Calculated properties

Within r2SCAN+rVV10, a free-standing (110) film of 8 cation layers cut from monoclinic (P21/c) HfO2 (with 3 × (O replaced by 2 F) on each face per 38 Å² cell) (remark: not checked against measurements) is found to have a surface stress f along the 5.25 Å cell axis (f > 0 for tension) of -0.61 N/m, a diagonal component of the surface stress tensor perpendicular to the 5.25 Å lattice vector (tension taken as positive) of -1.73 N/m and an absolute shear surface stress along the 5.25 Å lattice vector of 0.44 N/m. an unsupported 6-cation-layer (011) slab cleaved from ferroelectric o-Hf0.5Zr0.5O2 (Pca21) (Ps along c, interleaved Hf and Zr atomic layers, each surface carrying 3 H2O and the positive one donating 1 H⁺ to the negative one, counts per 37 Å² cell) was studied in r2SCAN+rVV10 (remark: not checked against measurements), where its surface stress f along the 5.25 Å cell axis (f > 0 for tension) equals -0.71 N/m, its diagonal component of the surface stress tensor perpendicular to the 5.25 Å lattice vector (tension taken as positive) equals 1.16 N/m and its absolute shear surface stress along the 5.25 Å lattice vector equals 0.00 N/m.